Simulation summary

| crystal | symmetry | functional | result |
|---|---|---|---|
| Rh3Ir4Pt2 | C2/m | r²SCAN | Rh 4d electron count per atom (filled states) 8.2; centre of gravity of the occupied Rh 4d states with respect to the Fermi energy -3.24 eV; Ir 5d electron count per atom (filled states) 7.8; centre of gravity of the occupied Ir 5d states with respect to the Fermi energy -3.85 eV; Pt 5d electron count per atom (filled states) 8.8; centre of gravity of the occupied Pt 5d states with respect to the Fermi energy -4.05 eV |
| Sr2PdPt2 | C2/c | r²SCAN | Pd–Pt nearest-neighbor distance 2.69 Å; Sr–Pt nearest-neighbor distance 3.05 Å |
| Cs2AgPdO4 (cesium silver palladium oxide) | Amm2, #38 | r²SCAN | formation energy per atom -0.83 eV atom⁻¹ |
| intermetallic ZrRu3Ga2 | P-3m1, #164 | r²SCAN | calculated energy gap 0.00 eV |